Simulation summary

At the PBEsol level, IrAgK2Cl6 (P-3m1) (uniaxially strained by +1% along [1-100], zero transverse strain) shows a softest optical mode frequency at q = 0 (negative if unstable) of -31.16 1/cm.